First-principles data

sapphire (Al2O3), (C_O + Cl_O) complex, charge 0, spin 1/2, about C1 symmetry, nucleus: Al with 3 O at 1.76 to 1.87 Å, 1 C at 1.97 Å and 1 Cl at 2.19 Å, 1.97 Å from the atom with the most spin / DD-PBE0 on HSE06 geometries (remark: the isotropic part lacks core polarization) / isotropic hyperfine parameter a for ²⁷Al: 37.7 MHz / b(²⁷Al) = (A_∥ − A_iso)/2: 5.08 MHz
Si self-diffusion along the Σ7 (321)[-111] symmetric tilt grain boundary in diamond-cubic Si, charge 0 / PBEsol (remark: not checked against measurements; not relaxed in its magnetic state) / minimum activation energy over directions, referenced to bulk diffusion: -1.24 eV
zircon-type HfO4Si, (B_Si + F_O) complex, charge +1, spin 1/2, about Cs symmetry, nucleus: Si with 4 O at 1.62 to 1.63 Å, 3.2 Å from the atom with the most spin / DD-PBE0 on HSE06 geometries (remark: the isotropic part lacks core polarization) / isotropic hyperfine interaction with the ²⁹Si nucleus: 1.30 MHz / anisotropic HF interaction constant b for ²⁹Si (defined by A∥ = a + 2b): -0.35 MHz
CpRu(CO)2(C2H5)(ads) → CpRu(CO)2(C2H4)(ads) + H(ads) on Ru(0001) at a C2H5 precoverage of 3.1 nm⁻², 1.59 nm² cell / RPBE//rev-vdW-DF2 (remark: the barrier may be too high, as the path starts above the reactants' lowest state; any barrier to entering the layer is left out) / transition-state energy referenced to the vapour-phase reactant: 1.58 eV
(101) surface of α-cristobalite SiO2 with 4.9 Q³ silanols per nm², reaction O-H* + Ge2H6 → O-GeH3* + GeH4 (first ligand exchange; GeH3 = germyl), 1.63 nm² cell / HSE06-D3(BJ)//r2SCAN+rVV10 / position of the reacted slab's lowest empty electronic state relative to E_vac after release of any product gas: -1.20 eV
the gas-phase dissociative electron attachment e⁻ + Pd(OH)(Me-amd) → Pd(OH) + Me-amd⁻, Me-amd: N,N'-dimethylacetamidinato / B2GP-PLYP-D3(BJ)//ωB97X-D3(BJ) (remark: not checked against measurements) / thermochemical threshold at 0 K: 1.25 eV
Pd2 cluster adsorbed on clean RuO2(110), lowest flat-lying form / PBEsol (remark: the slab's magnetism may be an artefact) / shortest Pd-Pd internuclear distance in the cluster: 2.64 Å / nearest-neighbor distance to a surface O atom: 2.03 Å / net Bader charge of the cluster: 0.53 e / cluster net spin magnetic moment from Hirshfeld analysis: 0.0 μ_B / E_adh (vs. isolated cluster at its as-adsorbed geometry, positive if bound): 4.34 eV
aqueous oxidation of the Si-Si bond of Si(OH)3-SiH2BH3⁻ (a cluster model of boron-doped silicon) by HO2⁻, 3 further explicit waters, etchant at 1 mol/L, multistep oxidation / LC-ωPBE-D3(BJ)/SMD//B3LYP-D4 (remark: this method missed its lab check; continuum solvation is poor at so high a charge) / Gibbs free energy of the reactant complex relative to the separated reactants at 25 °C: 9.4 kJ/mol / free energy of the Si–O bond-forming transition state TS1 relative to the isolated reactants at 25 °C: 60.3 kJ/mol / G_rel of the intermediate (adduct, 25 °C, separated reactants as reference): 35.4 kJ/mol / second transition-state free energy at 25 °C for silicon–oxygen bond formation with hydrogen transfer and cleavage of the Si–Si and O–O bonds, referenced to infinitely separated reactants: 77.0 kJ/mol / free energy of the product complex with respect to the isolated reactants at 25 °C: -538.9 kJ/mol